First-principles data

hybrid DFT (HSE06) run on zinc-blende silicon carbide, Sr_C, atoms exchanged with reservoirs of the pure elements (remark: not converged with the cell's size; not checked against measurements) finished: E_form (E_F at midgap) = 10.45 eV, preferred defect charge q with the electron chemical potential at mid-gap = 2 e, energy of formation for net charge +2 with the electron chemical potential at the VBM = 8.22 eV
r²SCAN on r²SCAN+rVV10 geometries run on unsupported (210) nanosheet of 19 cation layers taken from cubic rock-salt MgO (Fm-3m), no adsorbates (remark: not checked against measurements) finished: specific surface energy (mean of both faces) = 1.87 J/m², energy relative to the bulk rock salt (Fm-3m) phase = 240.2 meV per cation, unsigned vacuum potential jump ΔV_vac between opposite faces = 0.00 eV
r²SCAN ΔSCF on r²SCAN+rVV10 geometries run on hydroxylated monoclinic HfO₂ (-111) facet with 2.3 terminal OH and 2.3 μ-OH groups per nm², Hf atom (in C9H24HfN3; bonded to 3 N, and to 2 O of the surface) of the adsorbed product of the step O-H* + Hf(NEtMe)4 → O-Hf(NEtMe)3* + HNEtMe, surface coverage 0.76 nm⁻² (remark: its lab check passed, but had no case like this; its calibration, in a metal, may not carry over; the product may have lower forms; less sure for a transition metal in a compound) finished: E_B(Hf 4f7/2) (adsorbate-free surface E_vac = 0, calibrated to one experimental line) = 20.63 eV
ωB97M-V//r²SCAN+rVV10 run on α-AlF3(01-12) at its fivefold site, reaction AlH* + 2 F* → Al vacancy + AlHF2(g) at a top Al atom (originally bonded to 5 F), 1.92 nm² cell (remark: not checked against measurements; a state may be metastable) finished: energy cost of releasing the etch product from the surface into the gas phase = 4.69 eV
PBE0-D3(BJ)//ωB97X-D3(BJ) run on gas-phase reaction Zn(CH₃)₂ + HCOOH → Zn(HCOO)(CH₃) + CH₄ (remark: the same calculation in ωB97M-V missed its lab check on activation energies) finished: singlet TS enthalpy relative to isolated reactants (T = 298 K) = -5.4 kJ/mol
DD-RSH-CAM run on monoclinic arsenic triselenide (space group P2₁/c, no. 14), Tiᵢ finished: r_min(Ti–Se), charge state q = +3 = 2.48 Å, r_min(Ti–Se), charge state q = +2 = 2.67 Å, r_min(Ti–Se), charge state q = 0 = 2.39 Å, r_min(Ti–Se), charge state q = -1 = 2.46 Å, r_min(Ti–Se), charge state q = -2 = 2.42 Å
rev-vdW-DF2 run on As in place of one Al atom 4.9 Å below the Al/Sc-terminated Al3Sc(111) surface (remark: this method missed its lab check on pure metals) finished: substitution energy of As for Al (As referenced to gas-phase AsH₃ minus 3/2 H₂, Al to solid Al) = -0.89 eV
r²SCAN+rVV10 run on H/Si(100)-(2×1) at one H per dimer atom, reaction Ru(cymene)(chd) → Ru(cymene)* + chd (Ru(cymene)(chd) = (1,3-cyclohexadiene)(p-cymene)ruthenium), slab cell with a surface area of 1.18 nm² (remark: this method missed its lab check on barriers; a lower path may exist; crowded by its periodic images) finished: activation barrier relative to the adsorbed state = 1.46 eV, TS energy relative to separated reactants = 0.72 eV
r²SCAN+rVV10 run on wurtzite ZnO with Cd on 41.7% of the cation sites, stress-free, one quasi-random Zn28Cd20O48 cell (remark: the same calculation in HSE06 missed its lab check) finished: calculated VBM–CBM gap (counting any defect levels) = 0.54 eV
DFT (r2SCAN) run on NbAl3 (space group I4/mmm), O trapped at a vacancy of Nb, O next to 4 Al finished: net Bader charge of oxygen = -1.86 e, O Bader volume = 14.1 Å3
transition-state theory on rev-vdW-DF2//r²SCAN+rVV10 run on β-Si3N4(0001) with 6.0 NH2 and 6.0 NH per nm², etch step (*N)SiF3 + H2O(g) + H2O(g) → *NH + H2O(g) + SiF3(OH)(g) (H2O breaking the last Si-N back bond, with a second H2O as the proton's relay; once the site has reacted with 2 HF; the site also has a dative bond), 1.50 nm² cell (remark: r2SCAN+rVV10 missed its lab check on barriers; a higher saddle may lie on the way; other bonds change too; the reference surface relaxed to a lower form) finished: log10 of the kinetic constant in s⁻¹ for the adsorbed molecule passing over the barrier at 25 °C = -3.8, log10 of the kinetic constant in s⁻¹ for the adsorbed molecule passing over the barrier at 250 °C = 2.1, log10 of the kinetic constant in s⁻¹ for the adsorbed molecule passing over the barrier at 600 °C = 5.2
ωB97X-D3(BJ) run on gas-phase abstraction pathway from SiCl₄ + CH₃ to SiCl₃ + CH₃Cl finished: entropy change of the reaction at 298 K and 1 bar = 27.2 J/(mol K), ZPE contribution to the enthalpy of reaction = 15.8 kJ/mol